First-principles data

When the band of the O-H stretch of weakly hydrogen-bonded OH bonded to Si (the higher in wavenumber of 2 such; 2 modes per cell) at the reacting site before the step O-H* + HfCp(NMe2)3 → O-Hf(C5H5)(NMe2)2* + HNMe2 on SiO2(101) (α-cristobalite, 4.9 single silanols/nm²) (computational cell 1.6 nm² in area) is calculated with rev-vdW-DF2 (remark: such values missed their lab check in r2SCAN+rVV10), the harmonic vibrational frequency (intensity-weighted average) is 3623 cm^-1.